Simulation summary

Calculations on Co_n (n = 2) on O-precovered Ru(0001) (¼ ML O in hcp hollows, 2×2 periodicity) (putative global minimum, unreacted with the surface) with r²SCAN+rVV10 (remark: this method missed its lab check; rests on an intact structure that is metastable against reacting with the surface; the slab's magnetism may be an artefact; the reference is hcp Co, though this method puts fcc lower) yield an E$_{form}$ per atom (vs. bulk metal) of 1.15 eV.